Ir2Rh3Ag (P3m1), +1.5% uniaxial strain along [0001]; r²SCAN; density of states within about 0.2 eV of the Fermi level: 1.239 states/eV per atom; energy relative to the unstrained cell: 2.799 meV/atom; uniaxial stress, positive in tension: 4.164 GPa
TiPt5P (P4/mmm), +1% biaxial strain in the (001) plane; PBEsol; volume: 15.1 Å³ per atom
ordered ScTe₀.₅S₀.₅ (R3̄m); r²SCAN; density of states within about 0.2 eV of the Fermi level: 0.448 states/eV per atom; mean Fermi velocity: 2.846 10⁵ m/s
Y₃RuSn₃Ge₂ (yttrium ruthenium tin germanide) (P6̄2m), +1.5% strain applied along the [11̄00] axis; PBEsol; density of states within about 0.2 eV of the Fermi level: 0.518 states/eV per atom; energy relative to the unstrained cell: -1.205 meV/atom; uniaxial stress, positive in tension: -0.607 GPa
MoFe₃ intermetallic (Pm3̄m); PBEsol; formation energy: 0.02 eV per atom
InTe (indium telluride) (Fm3̄m), +1% strain applied along the [110] axis; HSE03; density of states within about 0.2 eV of the Fermi level: 0.457 states/eV per atom; mean Fermi velocity: 10.04 10⁵ m/s
Rb₂Sc₂Bi₂Te (rubidium scandium bismuth telluride) (I4/mmm); HSE06 (remark: doubtful: it includes the strain energy of another functional's geometry); formation energy: -0.74 eV per atom
ordered InTe₀.₅Se₀.₅ (P6₃mc); r²SCAN+D3(BJ) (remark: without LO-TO splitting); highest zone-center phonon frequency: 215 cm⁻¹